## beta-Si3N4, N_{i} defect, charge 0, spin 1/2, about Cs symmetry, nucleus: N with 3 Si at 1.71 to 1.74 Å, 3.7 Å from the atom with the most spin, mean of 2 alike
HSE06 results
a_iso(¹⁴N): 5.21 MHz
dipolar hyperfine coupling T of ¹⁴N (A∥ = A_iso + 2T): 1.25 MHz
quadrupolar coupling constant CQ for nitrogen-14: -2.32 MHz
asymmetry parameter η: 0.25
spin-up minus spin-down electron count in the atom's Voronoi cell: 0.021 electrons
PAW-sphere s spin population of the atom: 0.002 electrons